## MoPt2GeSi2 (space group Pmc21, no. 26)
r2SCAN results
electron occupation of the 4d subshell per molybdenum atom: 5.6
Mo 4d-band center vs. EF (occupied states): -2.95 eV
electron occupation of the 5d subshell per platinum atom: 8.9
Pt 5d-band center vs. EF (occupied states): -4.61 eV
electron occupation of the 4s subshell per germanium atom: 1.4
Ge 4s-band center vs. EF (occupied states): -9.64 eV

## C9H18N2O3S (space group P-1, no. 2)
r2SCAN+rVV10 results
electron occupation of the 2p subshell per carbon atom: 3.0
occupied C 2p band center relative to the valence band maximum: -4.54 eV
electron occupation of the 1s subshell per hydrogen atom: 0.7
occupied H 1s band center relative to the valence band maximum: -4.99 eV
electron occupation of the 2p subshell per oxygen atom: 4.9
occupied O 2p band center relative to the valence band maximum: -2.26 eV

## Zr2TiBi (space group P4/mmm, no. 123)
r2SCAN results
first-neighbor distance r(Zr–Ti): 3.08 Å
first-neighbor distance r(Zr–Bi): 3.10 Å

## Ni4CuZn (space group Cmmm, no. 65)
r2SCAN results
magnetic moment: 0.0 μB per atom

## Sr12RhAu6 (space group R-3, no. 148)
r2SCAN results
formation energy per atom: -0.6 eV/atom

## Ca4BiSbI2 (space group P2/m, no. 10)
r2SCAN+rVV10 results
hole mass along the b-axis: 0.62 mₑ
hole effective mass along [001]: 1.2 mₑ
hole effective mass perpendicular to the bc plane: 2.0 mₑ

## Mg2GaCr3S8 (space group R-3m, no. 166)
r2SCAN results
slope of Eg versus pressure: 4.1 meV/GPa
theoretical dE_g/d ln V: -0.35 eV
theoretical hydrostatic deformation potential of the lowest direct gap (dE/d ln V): -0.59 eV
d ln μ/d ln V of the magnetic moment μ: 0.37
B: 86.6 GPa

## C10H13NO (space group P1, no. 1)
r2SCAN+rVV10 results
first-neighbor distance r(H–N): 1.01 Å
first-neighbor distance r(C–H): 1.08 Å
first-neighbor distance r(C–O): 1.24 Å
closest C–C contact distance: 1.39 Å

## SrMgSn3 (space group I-4m2, no. 119)
r2SCAN results
average Sr Bader charge: 1.41 e
average Mg Bader charge: 1.50 e
average Sn Bader charge: -0.97 e

## Au4GaBi2Sb (space group P2/m, no. 10)
r2SCAN results
first-neighbor distance r(Au–Ga): 2.68 Å
first-neighbor distance r(Au–Sb): 2.79 Å
first-neighbor distance r(Au–Bi): 2.92 Å

## KNaAsSe3 (space group Cmcm, no. 63)
r2SCAN+rVV10 results
Na NQCC (absolute value): 1.08 MHz
maximum sodium nuclear quadrupole resonance (NQR) frequency: 0.541 MHz
arsenic electric field gradient (Vzz): 13.1 ×10²¹ V/m²
asymmetry parameter of the electric field gradient at As: 0.41
As NQCC (absolute value): 98.4 MHz
maximum arsenic nuclear quadrupole resonance (NQR) frequency: 50.6 MHz

## V2Al3 (space group P4/m, no. 83)
r2SCAN results
V 3d PDOS at EF (states/eV/V atom): 1.31
Al 3p PDOS at EF (states/eV/Al atom): 0.13